Crystal	Space group	System	Method	Remark	Result
zinc-blende Si0.5Ge0.5	-	phosphorus replacing germanium next to an interstitial oxygen atom, an ordered alloy, charge -1, C2v symmetry, local vibrational mode: the 7th highest of 8, in a phonon gap	DFT (r2SCAN)	its lab check passed, but had no case like this	harmonic wavenumber shift Δν on substituting ¹⁸O for ¹⁶O at the defect's oxygen site -0.5 cm⁻¹
2H-WSe2	P63/mmc	Cl on Se's site next to O on Se's site, 2H polytype, at the measured lattice, charge +1, C3v symmetry, local vibrational mode: the 3rd highest of 4	RPBE	may lie within the host's longitudinal optical band	ν_harm 307 cm⁻¹
boron nitride	F-43m, no. 216	vanadium replacing boron, charge +1, spin 1/2, about D2d symmetry, nucleus: B with 4 N at 1.53 to 1.57 Å, 2.63 Å from the atom with the most spin, mean of 8 alike	hybrid DFT (HSE06)	in a test radical the isotropic part was over 25% off the all-electron value	¹¹B isotropic HFCC 11.3 MHz; ¹¹B anisotropic hyperfine constant b (A∥ = a + 2b) 1.69 MHz
(Ga, Y)-codoped AlN in the rocksalt structure (12.5% and 12.5% of cation sites, respectively)	-	zero external stress, random alloy modelled by one Al36Ga6Y6N48 SQS	HSE06 on r2SCAN+rVV10 geometries	not checked against measurements	VBM position with the wurtzite VBM as zero, anion-aligned 0.68 eV; conduction band minimum relative to that of the wurtzite phase, anion-aligned 0.13 eV
(In, Gd) co-doped layered hexagonal AlN with 8.33% In and 8.33% Gd on the cation sites, layers held flat	-	zero external stress, random alloy modelled by one Al40In4Gd4N48 SQS	r2SCAN+rVV10	-	ECN of N 4.1; average length of bonds to N 1.974 Å
single F atom on freestanding graphene with a pore formed by removing one C₆ ring and replacing the 6 edge atoms with O	-	-	transition-state theory on r2SCAN+rVV10	not checked against measurements; an electronic state is unsure; rough, by a factor of ten or more; no tunnelling	lg(k_cross/s⁻¹) for the barrier through the sheet (from the landing site, 25 °C) -16.5; log10 of the attempt frequency in s⁻¹ for penetrating the sheet from the landing site, 25 °C 13.8; lg(k_cross/s⁻¹) for the barrier through the sheet (from the landing site, 400 °C) 0.2; log10 of the attempt frequency in s⁻¹ for penetrating the sheet from the landing site, 400 °C 13.6
H12Si108 model of a-Si:H with 10% H	-	reaction Si-Si + H2S → Si-SH + H-Si of one molecule with one Si-Si bond, at one 2.35 Å bond picked for a low transition state, with the attacked Si bonded to 4 Si, and the leaving Si to 4 Si at angles of 99°, 104° and 119° to the bond, before the molecule comes	r2SCAN+rVV10	a learned potential made the glass	atoms-in-molecules (AIM) charge on the Si undergoing attack -0.11 e; Bader charge on the leaving Si atom 0.11 e
bare Cu2O (111) substrate	-	surface Cu atom (bonded to 2 H and O, and to C of the adsorbate; 0.6 Å below the adsorbate-free surface's top heavy atom) beside reacted AlMe2(OiPr) (split into C4H10AlO (on Cu and O) and CH3 (on O)), θ = 0.81 nm⁻²	r2SCAN on r2SCAN+rVV10 geometries	another termination may be more stable; the surface is metastable, as it has a lower form; includes a rearrangement of the slab; other products may be lower	ground-state QTAIM charge of Cu 0.54 e; Bader charge on core-ionised Cu, counting the hole's positive charge 1.08 e
Si-O bond breaking by HF2⁻(aq) in SiO2 modeled as a Si(OSiH3)F2-OSiH3 cluster	-	no extra explicit H2O, [etchant] = 1 M, alternative associative pathway, not the lowest found	ωB97M-V/SMD//B3LYP-D4	this method missed its lab check; rough, as a constrained structure stands in for a saddle; with so few waters the barrier may be far off	ΔG‡(25 °C, largest rise from reactants or any earlier minimum) 68.8 kJ/mol
the reaction Ru(acac)2(CO)2* → Ru(acac)2(CO)* + CO* on Ru(0001) precovered with 5.7 CO per nm²	-	1.59 nm² cell, acac: acetylacetonate	rev-vdW-DF2	-	d(Ru–C) at the transition state for the bond being cleaved 2.60 Å; abs(ν_imag) at the TS, rigid slab 160 cm⁻¹; net Bader charge of the adsorbate at the transition state -0.52 e; zero-point energy correction to the forward activation energy -0.01 eV
unsupported 9-cation-layer slab model of the (10-10) surface of α-Ga2O3 (corundum, R-3c)	-	hkl relative to a 5.0 Å × 5.0 Å × 13.4 Å cell, unpassivated	one-shot HSE06 on r2SCAN+rVV10 orbitals and geometries	not checked against measurements	surface energy σ (mean of both faces) 1.6 J/m²; formation energy relative to bulk β (C2/m) 438.1 meV per cation; ΔE_bulk of the parent phase relative to β (C2/m) 72.4 meV per cation
cubic diamond (carbon)	-	sulfur at a substitutional site next to a vacancy, M_tot = 1 μ_B at q = -1, M_tot = 0 μ_B at q = -2	DFT (r2SCAN)	-	ΔQ (-1/-2) 0.42 amu^½ Å; max. atomic displacement, -1/-2 0.04 Å
non-crystalline In–Ga–Zn oxide with [In]:[Ga]:[Zn] = 1:3:2	-	Ga atom (neighbours O at 1.81, 1.89, 1.89, 1.92 and 2.35 Å; nearest metal Zn at 2.76 Å), quenched structure 6, no defects	HSE06 ΔSCF on r2SCAN geometries	not checked against measurements; a learned potential made the glass	Ga 2p core-level shift (CLS) from the mean Ga binding energy in the pristine film -0.33 eV
gaseous IrCp(SMe2)	-	name: (cyclopentadienyl)(dimethyl sulfide)iridium	G0W0@ωB97X-D3(BJ)//ωB97X-D3(BJ)	not checked against measurements; a ground state's spin is unsure	IE of occupied level 1, numbered from the top with degenerate levels merged 6.0 eV; IE of occupied level 2, numbered from the top with degenerate levels merged 7.0 eV; IE of occupied level 3, numbered from the top with degenerate levels merged 7.1 eV; IE of occupied level 4, numbered from the top with degenerate levels merged 7.5 eV; IE of occupied level 5, numbered from the top with degenerate levels merged 9.0 eV; IE of occupied level 6, numbered from the top with degenerate levels merged 9.8 eV
interstitial H near the Al2O3/As-terminated GaAs(001) interface	-	3.5 Å into the amorphous Al2O3 from interface 2, the lower As-terminated (001) face of GaAs against Al2O3, bonded to 1 O at charge +1, bonded to 1 Al at charge -1	hybrid DFT (HSE06)	one site in one model; one charge is only metastable; this method missed its lab check	Et − Ev (+1/-1), GaAs -0.23 eV; conduction band minimum of GaAs minus the (+1/-1) charge transition level 1.48 eV; +1/-1 trap level above the valence band edge of amorphous Al2O3 3.47 eV; Ec − E(+1/-1), amorphous Al2O3 1.97 eV
polar orthorhombic (Pca21) HfO2 with Ti on 6.25% of the cation sites	-	(001) film at +1% biaxial strain, one quasi-random Hf30Ti2O64 cell, uniform polarization reversal with the polar and spacer layers swapping roles	HSE06 on r2SCAN+rVV10 geometries	not checked against measurements; the path passes a structure below both polar states; may be too low, as this method's own top may lie elsewhere	ferroelectric switching energy barrier 20.0 meV per formula unit